First-principles data

* the gas-phase dissociative electron attachment e⁻ + Hf(OMe)4(PH3) → Hf(OMe)4⁻ + PH3: B2GP-PLYP-D3(BJ)//ωB97X-D3(BJ) (remark: not checked against measurements) E$_{th}$ (thermochemical, 0 K) 1.00 eV
* In-Zn-O in the amorphous phase (In:Zn at. ratio 1:3), O atom (bonded to 2 In and 2 Zn; 3.08 Å from the defect) at interstitial H (charge +1; as a hydroxyl; nearest metals Zn at 2.4 Å, Zn at 2.5 Å, Zn at 2.6 Å, In at 2.7 Å and Zn at 2.8 Å): LAK on r2SCAN geometries (remark: such values missed their lab check; a learned potential made the glass; includes a lasting rearrangement of the glass) ¹⁷O NMR quadrupolar coupling parameter C_Q 1.99 MHz
* a-In$_{2}$O$_{3}$, O atom (neighbours In at 2.10 Å (which has 6 O), In at 2.19 Å (6 O), In at 2.19 Å (6 O)), pristine, quenched model 4, 1 eV broadening, energies calibrated against the measured ZnO peak: r2SCAN with half a core hole (remark: such values missed their lab check; a learned potential made the glass) E$_{peak}$ (O K-edge XAS, peak 5 of 5) 546.6 eV
* reaction MoH(NH3)Cp2* → MoHCp2* + NH3* on Mo/N-terminated β-Mo2N(001): harmonic transition-state theory on RPBE//rev-vdW-DF2 log10(k$_{1}$/s⁻¹), forward step, T = 200 °C 9.5, log10(k$_{1}$/s⁻¹), forward step, T = 300 °C 10.3, log10(k$_{1}$/s⁻¹), forward step, T = 400 °C 10.8
* gas-phase reaction WCl5 + B(OH)(OSiH3)2 → W(OB(OSiH3)2)Cl4 + HCl, second reactant: a molecular model of boron's hydroxyl; surface modeled: silica: PW6B95-D3(BJ)//ωB97X-D3(BJ) (remark: not checked against measurements; strong spin-orbit coupling is left out) ΔH$_{r}$(T = 298 K) -18.5 kJ/mol
* AlSb [F-43m], interstitial He at the intrinsic stacking fault on (111), charge 0: HSE06 on r2SCAN geometries (VASP) (remark: not checked against measurements) minimum segregation energy over the fault sites (E$_{seg}$ < 0 when bound) -0.119 eV
* clean Si(111)-2×2 with adatoms, reaction NH3(g) → NH2* + H* (dissociative adsorption; NH2 goes to the Si adatom and H to the Si rest atom) at an adatom and the nearest rest atom (bare Si and bare Si), 1.54 nm² cell: rev-vdW-DF2//r2SCAN+rVV10 (remark: not checked against measurements; the surface has already gained unpaired spins) E(pre-reaction complex) − E(surface) − E(gas-phase reactant) -0.77 eV
* borophosphosilicate glass (Si$_{28}$B$_{6}$P$_{4}$O$_{75}$, B:P:Si = 3:2:14), one Ne atom, at rest in the deepest energy well of a single cell, centered 2.83 Å from the closest atom of the undisturbed matrix, with a closest contact of 2.86 Å between Ne and O: r2SCAN+rVV10 (remark: the glass is a bond-switching model) harmonic vibrational frequency of the guest's highest mode with the glass atoms frozen 110 cm^-1, rigid-host harmonic frequency ω of guest mode 2 (in descending order of frequency) 60 cm^-1, 3rd largest harmonic wavenumber of the guest species with the host immobilized 60 cm^-1
* diamond-cubic germanium [Fd$\bar{3}$m], fluorine–carbon complex (F$_\text{i}$–C$_\text{Ge}$), expt. lattice, Q = -1: DFT (r2SCAN) Ge Bader charge (one atom, 4.3 Å from the defect center) 0.03 e, 2-atom average of the Ge net atomic charge (Bader) at 4.9 Å from the defect center -0.02 e
* monoclinic zirconia, oxygen–titanium complex (O$_\text{i}$–Ti$_\text{Zr}$), charge +2, C1 symmetry, atom: the defect's O, with 2 O, 1 Ti and 1 Zr as neighbours: DFT (r2SCAN) largest eigenvalue of the on-site force-constant matrix (all other atoms held fixed) 24.4 eV/Å², on-site force constant along the intermediate principal axis (all other atoms fixed) 15.5 eV/Å², minimum principal value of the onsite force-constant tensor Φ$_{ii}$ (all other atoms clamped) 4.81 eV/Å²
* gas-phase DEA reaction NbO$_{2}$F + e⁻ → NbO$_{2}$ + F⁻: CCSD(T)//ωB97X-D3(BJ) (remark: not checked against measurements; some of this molecule's thresholds have a large triples correction) E$_{th}$ (thermochemical, 0 K) 2.70 eV
* OH-terminated α-cristobalite SiO$_{2}$(101), 4.9 single SiOH/nm², reaction O-HfCl3* + H2Se → O-HfCl2(SeH)* + HCl (co-reactant's ligand exchange; following O-H* + HfCl4 → O-HfCl3* + HCl; the grafted Hf is bonded to one O and one OH of the surface), 1.63 nm² surface cell: r2SCAN+rVV10 (remark: this method missed its lab check on barriers; a lower path may exist) surface reaction barrier from the adsorbed reactant, E$_{act}$ 0.91 eV, E$_{TS}$ − E(separated reactants) 0.41 eV, reverse barrier from the adsorbed products 0.15 eV, maximum uphill energy along the full pathway through desorption, from any state to any later one 1.12 eV
* HfN (hafnium nitride) [Fm$\bar{3}$m], Al impurity, rich limits from the elemental reference phases or the onset of spontaneous vacancy formation, neglecting secondary compound phases: RPBE on r2SCAN geometries (remark: not checked against measurements) activation energy for interstitial diffusion at equilibrium under Hf-rich conditions, referenced to the most stable site 9.22 eV, activation energy for interstitial diffusion at equilibrium under N-rich conditions, referenced to the most stable site 9.99 eV
* reaction PtCl2(CO)2* + Si* → PtCl(CO)2* + SiCl* on Si-terminated PtSi(011) (axes b < a < c): harmonic transition-state theory on rev-vdW-DF2 (remark: this method missed its lab check on barriers; a bond is so stretched that an adsorbate may be little more than its pieces; the saddle has no imaginary mode on a rigid slab) base-10 logarithm of the per-site reverse rate constant in s⁻¹ at 300 °C and unit coverages 2.3
* the gas-phase ion-pair formation e⁻ + GaMeEt → GaMe⁺ + C2H5⁻ + e⁻: ωB97M-V//ωB97X-D3(BJ) (remark: not checked against measurements) E$_{th}$ (thermochemical, 0 K) 9.21 eV
* Si DB (back bonds: 2 Si, 1 O) + F near the Al$_{2}$O$_{3}$/Si(001) interface, distance from interface 2 0.6 Å, within Si, underside (001) face adjoining Al$_{2}$O$_{3}$: hybrid DFT (HSE06) (remark: one site in one model; the site was built around H, so may be tight; a lower structure may be missing; not checked against measurements) binding energy E$_{b}$ (> 0 if bound) with respect to the F interstitial 8.0 Å deep in Si, for E$_{F}$ at the Si VBM 2.58 eV, E$_{bind}$ w.r.t. interstitial F lying 8.0 Å into the Si (mid-gap Fermi energy in Si, positive for exothermic binding) 3.39 eV, E$_{bind}$ w.r.t. interstitial F lying 8.0 Å into the Si (ε$_{F}$ = E$_{CBM}$ of Si, positive if exothermic) 2.79 eV
* [GaF$_{2}$(H$_{2}$O)$_{4}$]+ + F- = [GaF$_{3}$(H$_{2}$O)$_{3}$] + H$_{2}$O (aqueous): ωB97M-V/SMD//B3LYP-D4 with 12 explicit outer waters (remark: this method missed its lab check; the method's mean absolute error on like measurements is 1.8 log units) lg K for complex formation at 25 °C 3.6, standard Gibbs free energy of reaction at 25 °C -20.4 kJ/mol
* hydroxylated α-Al2O3(0001), with 15.3 bridging OH per nm², band of the bend of OH bonded to two Al (the highest in wavenumber of 3 such; 8 modes per cell) at the reacting site before the step O-H* + HfI4 → O-HfI3* + HI, 1.4 nm² cell: r2SCAN+rVV10 (remark: such values missed their lab check in r2SCAN+rVV10) harmonic wavenumber of the lowest mode in the band 876 cm^-1, maximum harmonic wavenumber among the band's modes 973 cm^-1, harmonic frequency (E ⊥ surface) 942 cm^-1, harmonic wavenumber for an electric field parallel to the surface 922 cm^-1
* gas-phase DEA reaction TaO$_{2}$ + e⁻ → TaO + O⁻: CCSD(T)//ωB97X-D3(BJ) (remark: not checked against measurements) E$_{th}$ (thermochemical, 0 K) 5.26 eV
* a-InGaZnO$_{4}$, Ga atom (bonded to 4 O; 3.96 Å from the defect) at an O vacancy holding two H (charge 0; as two H on metals; the missing O was bonded to 2 Ga and 1 Zn; nearest metals Ga at 1.9 Å, Zn at 2.1 Å, Ga at 2.5 Å, Ga at 3.1 Å and Zn at 3.4 Å): DFT (r2SCAN) (remark: not checked against measurements; a learned potential made the glass; with the core hole its sign may differ) initial-state Ga 1s core-level binding energy shift relative to the Ga average in the defect-free film 0.22 eV, initial-state Ga 1s core-level shift (CLS) from the same atom's binding energy in the pristine structure 0.07 eV
* clean GaAs(001)-c(4×4)β, reaction SiH4(g) → SiH3* + H* (dissociative adsorption) at the two atoms of one dimer (bare As and bare As), the dimer is the middle one of its block, 1.28 nm² cell: transition-state theory on HSE06-D3(BJ)//r2SCAN+rVV10 (remark: r2SCAN+rVV10 missed its lab check on barriers) log₁₀ of the rate of crossing the barrier from the gas, per free site, in s⁻¹, at p = 1 Torr and T = 400 °C -6.4, log₁₀ of the rate of crossing the barrier from the gas, per free site, in s⁻¹, at p = 1 Torr and T = 550 °C -4.6, log₁₀ of the rate of crossing the barrier from the gas, per free site, in s⁻¹, at p = 1 Torr and T = 700 °C -3.3, log10 of the rate constant in s⁻¹ from the adsorbed state at 400 °C -0.2, log10 of the rate constant in s⁻¹ from the adsorbed state at 550 °C 2.0, log10 of the rate constant in s⁻¹ from the adsorbed state at 700 °C 3.5
* atomic F adsorbed on bare ZrN(100), coverage 0.73 per nm²: vdW-DF2 shortest F-Zr bond length between adsorbate and surface 2.00 Å
* a regular O atom near the interface of amorphous Al2O3 on amorphous In3GaZn2O8, 2.3 Å into the amorphous In3GaZn2O8 from interface 1, total charge +1, reaction: O-H → H on another O, sought towards the channel's middle: HISS (remark: one path at one site in one model; an end point may not be fully relaxed; not checked against measurements) E$_{a}$,rev 0.94 eV
* In-Ga-O in the amorphous phase (In:Ga at. ratio 3:1), Ga atom (neighbours O at 1.87, 1.91, 1.98, 1.99 and 2.02 Å; nearest metal Ga at 3.03 Å), sample 1, generated by quenching, no defect introduced: LAK ΔSCF on r2SCAN geometries (remark: not checked against measurements; a learned potential made the glass) ΔBE(Ga 2p) relative to the Ga mean in the defect-free film -0.19 eV